Calculated properties

| crystal | symmetry | functional | result |
|---|---|---|---|
| CsI2Cl | R-3m | r²SCAN+D3(BJ)-ATM | static dielectric constant ε0 11.1 |
| BaSrCaAs2 | No. 36 | DFT (r2SCAN) | heat of formation -1.38 eV/atom |
| MgBeC4 | No. 65 | DFT (r2SCAN) | crystallographic density Dx 1.986 g/cc; average distance from each atom to its closest neighbor 1.488 Å; lattice parameter a 4.721 Å; cell parameter along the b axis 5.663 Å; unit cell dimension c 5.087 Å; avg. NN distance at the Be site (10 neighbors) 2.555 Å |
| tetragonal perovskite SrRuO3 | No. 140 | PBEsol+DMFT | long-time d-shell moment in the paramagnet (maximum over sites) 1.193 μB; largest instantaneous d-shell magnetic moment 1.841 μB; mass enhancement m*/m 2.555 |